Calculated properties

| formula | symmetry | system | functional | density of states within about 0.2 eV of the Fermi level [states/eV per atom] |
|---|---|---|---|---|
| PbGeCTe | P3m1 | sheet, 3 layers | GGA-PBE | 0.244 |